DFT results

hexagonal Zr3Ti2Ge3 (zirconium titanium germanide) [P63/mcm] by r2SCAN => mean interband ε″ (800–2500 nm) 27
tetragonal Sc-Ru-Sn compound Sc5Ru4Sn [P4/mmm] by r2SCAN => mean interband ε″ (800–2500 nm) 29
orthorhombic Ti-Zn-In-Ga compound TiZnInGa [Pmmm] by r2SCAN => mean interband ε″ (800–2500 nm) 15
orthorhombic Hf-Ti-W compound HfTiW [Imma] by r2SCAN => mean interband ε″ (800–2500 nm) 42
orthorhombic Au-Pd-Ga compound Au2PdGa [Fmmm] by r2SCAN => mean interband ε″ (800–2500 nm) 36
monoclinic Ti-Ir-Zn compound Ti2Ir3Zn2 [C2/m] by r2SCAN => mean interband ε″ (800–2500 nm) 23
TaRhB [Cmcm] by r2SCAN => mean interband ε″ (800–2500 nm) 36
trigonal BaPt6B4 (barium platinum boride) [P-3m1] by r2SCAN => mean interband ε″ (800–2500 nm) 9.7